[In(HS)(H₂O)₅]²⁺(aq), distorted octahedral, singlet; ligand, in any protonation state: sulfide
functional: B3LYP-D4/C-PCM with no outer waters
bond length from In to HS: 2.439 Å
shortest bond length from In to water: 2.242 Å
longest bond length from In to water: 2.268 Å